{"formula": "ZrTi2SnS8", "sg": "P2/m", "case": "Nb_Sn defect, site fraction 1/4", "xc": "vdW-DF-cx", "computed energy separation between the highest filled and lowest empty states [eV]": 0.000}
{"formula": "B20 RuGe", "sg": "P2_13", "case": "Sn_Ru defect, site fraction 1/16", "xc": "HSE06", "computed energy separation between the highest filled and lowest empty states [eV]": 0.000, "net magnetic moment of the simulation cell (spin only) [Bohr magnetons]": 2, "max. atomic spin moment ms [Bohr magnetons]": 0.413}
{"formula": "Sn4S6SeTe", "sg": "R3m", "case": "neutral Te interstitial, 24-atom cell", "xc": "HSE06", "computed energy separation between the highest filled and lowest empty states [eV]": 0.000}
{"formula": "GeSi7", "sg": "P2/c", "case": "neutral Si vacancy (site 2 of 4), 32-atom cell", "xc": "MS0", "computed energy separation between the highest filled and lowest empty states [eV]": 0.033}